Calculated properties

When Zn3Se2Te in Imm2, no. 44 is calculated with LDA, the mean electron effective mass is 0.09 m_e.
We ran r²SCAN on GaAlSe3 in Cc, no. 9 and found that its mean electron effective mass is 0.24 m_e.
When KAgZnSeS in P-1, no. 2 is calculated with optB88-vdW, the mean electron effective mass is 0.28 m_e.
We ran BEEF-vdW on SiBiSe3 in R-3, no. 148 and found that its mean electron effective mass is 0.20 m_e.
We ran HSE06 on KLi2F3 in I4/mmm and found that its mean electron effective mass is 0.61 m_e.
When BiSbTi4O11 in Cm, no. 8 is calculated with r²SCAN, the mean electron effective mass is 1.45 m_e.
We ran LDA on SrGa2Se2Te2 in Cccm, no. 66 and found that its mean electron effective mass is 0.29 m_e.
When KCdGaTe3 in P1, no. 1 is calculated with LDA (remark: doubtful: the gap is so narrow that the bands may be inverted), the mean electron effective mass is 0.16 m_e.
When CsBiS2 in R-3m is calculated with r²SCAN, the mean electron effective mass is 0.26 m_e.
We ran WC on MgCu2SiS2Te2 in C2, no. 5 and found that its mean electron effective mass is 0.16 m_e.
When CdZn4Te5 in P3m1 is calculated with PBEsol, the mean electron effective mass is 0.08 m_e.
When InGeO3 in P-31m, no. 162 is calculated with HSE06, the mean electron effective mass is 0.26 m_e.
We ran r²SCAN on CsKRb2Te2 in P-3m1 and found that its mean electron effective mass is 0.26 m_e.
We ran PBEsol on ordered La2Se1.5S0.5Po in Cm, no. 8 and found that its mean electron effective mass is 0.60 m_e.
We ran r²SCAN on Cs2SnHgBr6 in R-3, no. 148 (remark: doubtful) and found that its mean electron effective mass is 0.18 m_e.
We ran r²SCAN on Fr2AsCl5 in I4mm (remark: doubtful) and found that its mean electron effective mass is 1.83 m_e.
When TlInTeS4 in I-4, no. 82 is calculated with EV93, the mean electron effective mass is 0.59 m_e.
We ran LDA on ordered AlAs0.8Sb0.2 in R3m, no. 160 and found that its mean electron effective mass is 0.36 m_e.
We ran LDA on CsRb2P in Fm-3m and found that its mean electron effective mass is 0.12 m_e.
We ran r2SCAN+D3(BJ) on Sr2CdMoO6 in I4/m, no. 87 and found that its mean electron effective mass is 2.69 m_e.
We ran LAK on LaFBrI in R3m (remark: doubtful) and found that its mean electron effective mass is 1.95 m_e.
We ran PBEsol on GaBP2 in R3m, no. 160 (remark: doubtful: the gap is so narrow that the bands may be inverted) and found that its mean electron effective mass is 0.31 m_e.
We ran HSE06 on SnZnSe2 in P63mc, no. 186 and found that its mean electron effective mass is 0.38 m_e.
When BiScO2S in P4mm, no. 99 is calculated with BEEF-vdW, the mean electron effective mass is 0.32 m_e.
We ran r²SCAN on GaIn6P2As5 in R3m, no. 160 (remark: doubtful: the gap is so narrow that the bands may be inverted) and found that its mean electron effective mass is 0.03 m_e.
We ran TM on ordered Mg0.5Zn0.5C2N2S2 in I-4, no. 82 (remark: doubtful: it relaxed to a cell whose proportions differ from the given one's by over 8%) and found that its mean electron effective mass is 2.76 m_e.
When CaThI6 in C2/m, no. 12 is calculated with HSE06+D3(BJ), the mean electron effective mass is 0.67 m_e.
When antiperovskite Mg3NBi is calculated with AM05, the mean electron effective mass is 0.20 m_e.
When Cs2NaAlF6 in Fm-3m, no. 225 is calculated with PBEsol, the mean electron effective mass is 0.45 m_e.
We ran r²SCAN on Zn3STeSe in Cc, no. 9 and found that its mean electron effective mass is 0.14 m_e.
We ran vdW-DF on ordered BaScAgS2Te0.5Se0.5 in Amm2, no. 38 and found that its mean electron effective mass is 1.00 m_e.
When Na2SrSiO4 in I-42m, no. 121 is calculated with PBEsol, the mean electron effective mass is 0.41 m_e.